Q: What does r²SCAN+rVV10 with HSE06 band edges give for WSSe on CdPSe3?
A: The electron barrier from CdPSe3 into WSSe is 0.529 eV.

Task: estimate the r²SCAN+rVV10 with HSE06 band edges result for a WSe2/HfS3 heterobilayer.
Answer: electron barrier from HfS3 into WSe2 1.07 eV